DFT results

Sr2Pd in I4/mcm, (100) surface, 14.9 Å film by HISS (remark: doubtful: it includes the strain energy of another functional's geometry) → surface energy 0.30 J/m2
Mg₂Tl(10-10) surface in P-62m, No. 189, d_slab = 14.1 Å by LDA (remark: doubtful: it includes the strain energy of another functional's geometry) → surface energy 0.68 J/m2
Al₈Mo₂W(100) surface in C2/m, No. 12, d_slab = 4.5 Å by r²SCAN → surface energy 2.24 J/m2
Au₂BaSi(110) surface in I4₁/amd, No. 141, d_slab = 3.8 Å by MS-B86bl (remark: doubtful: it includes the strain energy of another functional's geometry) → surface energy 0.60 J/m2
Cu₂LaO₄Y(11-20) surface in P-3m1, No. 164, d_slab = 7.3 Å by MACE-MPA-0 (machine-learned potential) → surface energy 0.79 J/m2
RhSiTi(100) surface in Pnma, No. 62, d_slab = 9.3 Å by PET-OMat-S (machine-learned potential) → surface energy 2.26 J/m2
InMgSr₃(001) surface in Cmcm, No. 63, d_slab = 11.5 Å by TM (remark: doubtful: it includes the strain energy of another functional's geometry) → surface energy 0.59 J/m2
AgAl₂CuS₄(100) surface in I-42m, No. 121, d_slab = 5.3 Å by r2SCAN+D3(BJ)-ATM → surface energy 1.32 J/m2
FeGa₃Sc₄(110) surface in P4/mmm, No. 123, d_slab = 6.8 Å by r²SCAN → surface energy 1.35 J/m2
F₃Li₂Rb(100) surface in Immm, No. 71, d_slab = 7.7 Å by HSE → surface energy 0.38 J/m2
Sc2Pd2Ag in P4/mbm, (100) surface, 7.3 Å film by GGA-PBEsol → surface energy 1.59 J/m2
AgHfZr(110) surface in I4mm, No. 107, d_slab = 9.0 Å by GGA-PBEsol → surface energy 1.96 J/m2
NiO₆V₂(010) surface in Amm2, No. 38, d_slab = 8.0 Å by r²SCAN → surface energy 0.56 J/m2
Co₂HfP₂(10-11) surface in P-3m1, No. 164, d_slab = 13.9 Å by vdW-DF-cx (remark: doubtful: it includes the strain energy of another functional's geometry) → surface energy 1.89 J/m2
GaO₃Sc(10-10) surface in P6₃/mmc, No. 194, d_slab = 5.7 Å by r2SCAN+rVV10 (remark: doubtful: it includes the strain energy of another functional's geometry) → surface energy 1.11 J/m2
BeCd₂O₃(110) surface in Cmc2₁, No. 36, d_slab = 15.0 Å by HSE12 (remark: doubtful: it includes the strain energy of another functional's geometry) → surface energy 1.86 J/m2
AsGaInN(11-20) surface in R3m, No. 160, d_slab = 9.3 Å by PET-OMat-S (machine-learned potential) → surface energy 0.16 J/m2
GeO₄Ti(100) surface in C2/m, No. 12, d_slab = 9.3 Å by HSE → surface energy 1.23 J/m2
ordered Sr₀.₇Ca₀.₃(001) surface in P-1, No. 2, d_slab = 10.2 Å by GGA-PBEsol → surface energy 0.50 J/m2
Ba2UCuO6 in I4/m, (100) surface, 8.5 Å film by r²SCAN → surface energy 1.00 J/m2
Ag₂CoCu₃(10-10) surface in P-3m1, No. 164, d_slab = 6.9 Å by GGA-PBEsol → surface energy 1.39 J/m2
PRuS(100) surface in P2₁/c, No. 14, d_slab = 10.7 Å by rev-vdW-DF2 (remark: doubtful: it includes the strain energy of another functional's geometry) → surface energy 1.55 J/m2
Cs₂MgSnTe₄(100) surface in I-42m, No. 121, d_slab = 4.5 Å by PET-MAD-S 1.6+D3(BJ) (machine-learned potential) → surface energy 0.27 J/m2
Br₄Cl₂MnTl₂(101) surface in I4/mmm, No. 139, d_slab = 22.8 Å by SevenNet-0 (machine-learned potential) → surface energy -0.01 J/m2